First-principles data

- NiNb₂ (space group I4/mcm, no. 140): HISS calculated band gap 0.00 eV
- Ti2Mo2CN (space group Imm2): PBEsol calculated band gap 0.00 eV
- BiTlNaRb, slab cut parallel to the (112̄0) plane, ~11 Å thick, indexed on the ordered crystal's axes, outermost Na replaced by K: HSE06 calculated band gap 0.95 eV
- CrV₄ (space group R3̄m, no. 166), (101̄1) surface, 6.9 Å slab: HSEsol calculated band gap 0.00 eV
- GaPtV (space group I4mm, no. 107), (110) surface, 5.9 Å slab: HSEsol calculated band gap 0.00 eV
- NiPtAgCuAl4 (space group Pmm2): PBEsol calculated band gap 0.00 eV
- Li₄Au (space group I4/m, no. 87): HSE06 calculated band gap 0.00 eV
- AgBaP (space group P6₃/mmc, no. 194), (112̄0) surface, 6.6 Å slab: HSE06 calculated band gap 0.65 eV